We ran r²SCAN+U on tetragonal MnZrNbO6 (P42nm, No. 102) (remark: has imaginary modes) and found that its largest imaginary phonon frequency is -72 cm⁻¹ and its maximum phonon wavenumber is 786 cm⁻¹. When AgBiO2 (P21/m) (at 300 K) is calculated with r²SCAN+rVV10, the phononic part of the thermal conductivity is 3.6 W m⁻¹ K⁻¹, the lattice contribution to thermal conductivity in the isotopically pure limit is 3.6 W m⁻¹ K⁻¹, the polycrystalline lattice thermal conductivity (100 nm grain size) is 2.7 W m⁻¹ K⁻¹, the lattice contribution to the thermal diffusivity is 1.7 mm²/s, the isochoric volumetric heat capacity is 2.13 MJ/(m³ K) and the heat-capacity-weighted anharmonic phonon linewidth as a percentage of frequency is 3.1. When Li2BaMnV2O8 (P-3) is calculated with r²SCAN+U and HSE06, the highest infrared-active longitudinal optical mode frequency is 936 cm⁻¹. When tetragonal Nb2Rh2GaSb (I-42d, No. 122) is calculated with r2SCAN meta-GGA (remark: without LO-TO splitting), the top zone-centre optical mode is 250 cm⁻¹.